Q: What does HSE06 give for Mn_{Al} in aluminum nitride (charge -1, spin 5/2, about C3v symmetry, nucleus: Al with 4 N at 1.85 to 1.90 Å, 3.09 Å from the atom with the most spin, mean of 3 alike) (remark: the isotropic part lacks core polarization)?
A: The principal ²⁷Al hyperfine coupling of smallest magnitude is 1.69 MHz, the intermediate-magnitude principal value of the ²⁷Al hyperfine tensor is 1.97 MHz and the ²⁷Al principal hyperfine constant Aii (largest in magnitude) is 3.79 MHz.

Q: What does HSE06 give for Mo_{Al} in corundum (aluminum oxide) (charge +1, spin 1, about C1 symmetry, nucleus: Al with 6 O at 1.85 to 1.97 Å, 3.29 Å from the atom with the most spin) (remark: the isotropic part lacks core polarization)?
A: The principal ²⁷Al hyperfine coupling of smallest magnitude is 6.65 MHz, the intermediate-magnitude principal value of the ²⁷Al hyperfine tensor is 6.86 MHz and the ²⁷Al principal hyperfine constant Aii (largest in magnitude) is 9.38 MHz.